Computed values

When the cyclic surface species cyclo[C(CH<sub>2</sub>CH<sub>3</sub>)(SiH<sub>2</sub>)CHCHCHCH] on the mixed cobalt/silicon-terminated CoSi<sub>2</sub>(110) face is calculated with rev-vdW-DF2, the longest Si-H bond length within the adsorbate is 1.69 Å.
When interstitial B atom at the Si-type core of the Frank partial of vacancy character in silicon carbide [P6<sub>3</sub>mc, no. 186] (polytype 4H, Burgers vector b = 1/4[0001], line sense ⟨11-20⟩, fault lying in (0001), best core structure located, defects 12.3 Å apart along the core) is calculated with r2SCAN meta-GGA, the distance from B to its nearest atom (at the core, charge +1) is 1.65 Å, the Löwdin charge of B (at the core, charge +1) is -0.43 e, the distance of its best site from the core's centre (charge +1) is 2.5 Å and the excess Voronoi volume of its best site in the clean core (charge +1) is 4.9 %.
We ran r2SCAN meta-GGA on N diffusion along the coincidence interface of Ir(111) with Si-terminated 3C-SiC(111) (matched at 4:3 surface cells, rotated by 30°, SiC strained by 1.9% and 1.9%) (remark: this method missed its lab check; an idealized interface) and found that its energy of the substitutional N above the most stable state of N there is 0.91 eV and its energy of the interstitial N above the most stable state of N there is 0.00 eV.
We ran r2SCAN meta-GGA on Ru-for-Si substitution at the Si-terminated CoSi<sub>2</sub>(111)/N-terminated TaN(0001) (WC-type) CSL interface (solute coverage 1 atom per 0.86 nm², 7:12 coincidence cell, 10.9° rotation, TaN strained -2.2% and -2.2%) (remark: not checked against measurements; an idealized interface, with no sites tried inside the TaN; a lower structure may exist; the clean interface may be only metastable) and found that its segregation energy from a substitutional site in bulk CoSi2 (negative if bound) (most stable site) is -0.59 eV.
When C on O's site next to Sn on Hf's site in monoclinic HfO2 [P21/c] (on the O site with 3 Hf neighbours at a mean 2.08 Å, net spin 2 μB at charge 0 and 1 μB at charge -1, in a metastable form at charge -1) is calculated with HISS (remark: one charge is never the lowest (negative U); the spin is unsure; the host also self-traps holes; such values missed their lab check), the vertical emission energy if radiative (hole capture at charge -1) is 2.73 eV and the vertical photoionization energy (hole release from charge 0) is 4.99 eV.
When the insertion reaction W(CH<sub>3</sub>)<sub>6</sub> + SiF<sub>2</sub> → W(SiF<sub>2</sub>CH<sub>3</sub>)(CH<sub>3</sub>)<sub>5</sub> in the gas phase is calculated with transition-state theory with Eckart tunneling on PW6B95-D3(BJ)//ωB97X-D3(BJ) (ωB97X-V for some structures) (remark: the same calculation in ωB97M-V missed its lab check on rates; overstated, as the saddle lies below the reactants; may be far slower at low pressure), the log10 of the rate constant in cm³ molecule⁻¹ s⁻¹ (100 °C, high-pressure limit) is -14.5, the log10 of the rate constant in cm³ molecule⁻¹ s⁻¹ (200 °C, high-pressure limit) is -14.6, the log10 of the rate constant in cm³ molecule⁻¹ s⁻¹ (300 °C, high-pressure limit) is -14.6 and the log10 of the rate constant in cm³ molecule⁻¹ s⁻¹ (400 °C, high-pressure limit) is -14.6.
When a substitutional Sn impurity at the Si site paired with Cu in an interstitial position (Sn<sub>Si</sub>–Cu<sub>i</sub>) in α-quartz silica (charge 0, spin 1/2, about C1 symmetry, nucleus: Si with 4 O at 1.59 to 1.62 Å, 3.21 Å from the atom with the most spin) is calculated with DD-PBE0 on HSE06 geometries (remark: this charge is never the stable one; the isotropic part lacks core polarization), the isotropic ²⁹Si hyperfine coupling a is -1.84 MHz and the axial ²⁹Si hyperfine coupling b (A∥ = a + 2b) is -1.21 MHz.
When the asymmetric 61.9° grain boundary (1 -5 5)/(-7 -1 1) (Σ17) in A15 Mo3Si is calculated with r2SCAN meta-GGA, the radius of the largest interstitial hole, to the nearest nucleus is 2.20 Å.
When a substitutional Cl impurity at the O site paired with a substitutional Mg impurity at the Al site (Cl<sub>O</sub>–Mg<sub>Al</sub>) in α-alumina (charge +1, spin 1/2, about C1 symmetry, nucleus: O with 3 Al at 1.86 to 2.02 Å, with the most spin) is calculated with HSE06 hybrid DFT (remark: this charge is never the stable one), the net p spin on the atom (in its PAW sphere) is 0.556 electrons.
We ran RPBE on rescaled r²SCAN geometries on a free-standing 3.11 nm thick (10-10) film of Re [P63/mmc] (26 atomic layers, both faces Re-terminated and cut 0.80 Å above the next layer) and found that its density of states at the Fermi level is 0.838 states/(eV atom).
When an O atom (bonded to 4 In; 2.91 Å from the defect) at interstitial H (charge -1; as H on metal; nearest metals In at 1.7 Å, In at 3.1 Å, In at 3.1 Å, In at 3.2 Å and In at 3.5 Å) in amorphous In2O3 is calculated with r2SCAN meta-GGA (remark: such values missed their lab check; a learned potential made the glass; usually not the lowest form at this charge; includes a lasting rearrangement of the glass; the sign means little, as η is near 1), the quadrupole coupling C_Q of ¹⁷O is -2.03 MHz and the field-gradient asymmetry η is 0.95.
We ran r2SCAN meta-GGA on migration of the Cl interstitial in tungsten [Pm-3n, no. 223] (Cl in 5-fold W coordination at the rate-determining saddle point for three-dimensional diffusion) and found that its vibrational energy ħω of Cl in the fixed host (lower of two modes across the path) is 50 meV and its vibrational energy ħω of Cl in the fixed host (higher of two modes across the path) is 72 meV.
We ran LAK on r²SCAN geometries on an O atom (bonded to 3 Ga; 3.13 Å from the defect) at an O vacancy with one H 2.2 Å away (charge -1; as H on metal; the missing O was bonded to 2 Ga and 1 Zn; the metals nearest to the vacant site are Ga at 1.6 Å, Ga at 1.7 Å, Zn at 2.4 Å, Ga at 3.0 Å and Ga at 3.1 Å) in amorphous oxide of Ga and Zn in the atomic ratio 5:1 (remark: such values missed their lab check; a learned potential made the glass; metals trap two of the electrons) and found that its quadrupole coupling C_Q of ¹⁷O is 4.43 MHz.
We ran r2SCAN meta-GGA on an In atom (bonded to 6 O and 1 H; to 5 O without the defect; 1.92 Å from the defect) at an O vacancy holding one H (charge +1; as H on metal; the missing O was bonded to 2 In and 2 Zn; nearest metals In at 1.9 Å, Zn at 2.0 Å, Zn at 2.4 Å, In at 2.6 Å and Ga at 3.5 Å) in amorphous phase of In-Ga-Zn-O with 5:1:3 cation stoichiometry (remark: not checked against measurements; a learned potential made the glass; without the cell's charged background, about 0.2 eV higher per unit of positive charge; with the core hole its sign may differ) and found that its initial-state In 1s binding-energy shift (relative to its element's mean in the defect-free film) is 0.04 eV and its initial-state In 1s binding-energy shift (relative to the same atom without the defect) is 0.37 eV.
When Hf on La's site next to N on O's site in hexagonal La2O3 [P-3m1] (charge +3, at a 4-fold site of O, C1 symmetry) is calculated with r2SCAN meta-GGA, the bond length N-O (at the defect) is 1.368 Å and the net spin moment is 1 μB.
We ran r²SCAN+rVV10//rev-vdW-DF2 on CCHCHCHC on Si-precovered (14.4 Si/nm²) Ru/Si-terminated CsCl-type RuSi(110) (surface cell area 0.97 nm²) (remark: the same calculation in rev-vdW-DF2 missed its lab check on clean surfaces; the surface itself rearranges) and found that its formation energy (against CH4(g) and H2(g)) is 6.31 eV and its change in adsorption energy from the clean surface (positive if weaker) is -0.98 eV.
We ran TASK on an extra hydrogen atom in an interstitial position near the SiO<sub>2</sub>/SiC(11-20) boundary (4H polytype) (on the a-SiO<sub>2</sub> side, 1.8 Å from interface 1, bonds to O: 1 at charge +1, 1 at charge -1) (remark: one site in one model; a metastable level in HSE06; the H stays a proton, with its electrons on the stack's own atoms; the same calculation in HSE06 missed its lab check) and found that its transition level above valence band of 4H-SiC (0/-1) is 1.16 eV.
We ran r²SCAN+rVV10//rev-vdW-DF2 on the reaction Me-amd* → CH<sub>3</sub>NC(CH<sub>3</sub>)NCH<sub>2</sub>* + H* on the Co(0001) surface (Me-amd: N,N'-dimethylacetamidinate) (remark: not checked against measurements) and found that its reaction energy (each species adsorbed separately) is 0.13 eV.
We ran PW6B95-D3(BJ)//ωB97X-D3(BJ) on the product complex (PC) for the ligand exchange ZrCl<sub>4</sub>(g) + In(CH<sub>3</sub>)<sub>3</sub>(g) → Zr(CH<sub>3</sub>)Cl<sub>3</sub>(g) + In(CH<sub>3</sub>)<sub>2</sub>Cl(g) (singlet state) (remark: not checked against measurements) and found that its enthalpy at 298 K relative to the separated reactants is -69.7 kJ/mol.
We ran RPBE on Mo diffusion along the [1-210] symmetric tilt boundary with a (10-11) boundary plane in hcp Ru (remark: the same calculation in r2SCAN missed its lab check) and found that its energy of the substitutional Mo above the most stable state of Mo there is 0.00 eV and its energy of the pair of substitutional Mo and a vacancy on Ru sites above the most stable state of Mo there is 1.89 eV.
When a substitutional Pt impurity at the Zr site (Pt<sub>Zr</sub>) in monoclinic zirconia (charge -1, spin 1/2, about C1 symmetry, nucleus: O with 2 Zr at 1.99 to 2.07 Å and 1 Pt at 2.28 Å, 2.28 Å from the atom with the most spin) is calculated with HSE06 hybrid DFT (remark: this charge is never the stable one), the principal ¹⁷O hyperfine value (smallest in size) is -92.7 MHz, the principal ¹⁷O hyperfine value (middle in size) is -93.5 MHz, the principal ¹⁷O hyperfine value (largest in size) is -148 MHz and the core-polarization part of the isotropic ¹⁷O hyperfine coupling is 14.4 MHz.
When the reaction Hf(CH3O)(MeCp)2(NH2)* → Hf(CH3O)(MeCp)2(NH)* + H* on Hf/N-terminated HfN(100) is calculated with rev-vdW-DF2, the N-H distance in the transition state (breaking bond) is 1.49 Å, the magnitude of the transition state's imaginary frequency (rigid slab) is 1141 cm-1, the net Bader charge on the adsorbate in the transition state is -0.69 e and the zero-point correction to the forward barrier is -0.17 eV.
We ran LAK on r²SCAN geometries on a Ga atom (with a share of the trapped electrons; neighbours O at 1.93, 1.93, 2.01 and 2.05 Å; nearest metal In at 2.86 Å; 1.86 Å from the defect) at an O vacancy (charge 0; the missing O was bonded to 1 In and 2 Ga; nearest metals In at 1.5 Å, Ga at 1.9 Å, In at 3.2 Å, Ga at 3.2 Å and Ga at 3.4 Å) in amorphous oxide of In and Ga in the atomic ratio 2:1 (remark: such values missed their lab check; a learned potential made the glass; includes a lasting rearrangement of the glass) and found that its quadrupole coupling C_Q of ⁷¹Ga is -11.3 MHz and its field-gradient asymmetry η is 0.56.
We ran ωB97M-V//ωB97X-D3(BJ) on the gas-phase dissociation TeH(OtBu)⁺ → Te(OtBu)⁺ + H (remark: not checked against measurements; the ion is at best metastable) and found that its dissociation energy at 0 K is 2.56 eV.